W2SeTe3 [P3m1], +2.4% uniaxial strain along [11-20]
functional: GW (G0W0 from PBE)
calculated band-gap energy: 0.94 eV

tetragonal Bi<sub>2</sub>O<sub>2</sub>Se [I4/mmm], biaxially strained by +3.6% in the (110) plane
functional: PBE
calculated band-gap energy: 0.15 eV

MoRuSi [P-62m]
functional: WC
calculated band-gap energy: 0.00 eV

tetragonal YTaO<sub>4</sub> [I-4m2]
functional: LDA
calculated band-gap energy: 2.50 eV
observed: YTaO4 (phase not stated): optical gap = 5.0 eV (luminescence excitation spectrum)

rhombohedral Li<sub>2</sub>IrOsO<sub>6</sub> [R-3]
functional: revPBE
calculated band-gap energy: 0.00 eV

β-Mg<sub>3</sub>As<sub>2</sub> [P-3m1]
functional: PBEsol
calculated band-gap energy: 0.89 eV
observed: Mg3As2 (cubic, Ia-3): band gap = 2.6 eV

tetragonal AgCuGa<sub>2</sub>Se<sub>4</sub> [I-4]
functional: RPBE+D3
calculated band-gap energy: 0.25 eV

rhombohedral YSc<sub>2</sub>InN<sub>4</sub> [R3m], biaxially strained by -1.2% in the (0001) plane
functional: LDA
calculated band-gap energy: 0.54 eV